Simulation summary

Formula  Symmetry  Theory  Maximum phonon frequency [cm⁻¹]  Highest long-wavelength LO phonon frequency ω_LO [cm⁻¹]  Average phonon frequency ⟨ω⟩ [cm⁻¹]  First-moment Debye temperature [K]  Largest gap in the phonon spectrum [cm⁻¹]  E_ZPE [meV per atom]
Al3Ca3N5  P-1  r²SCAN  872  872  408  782  0  75.9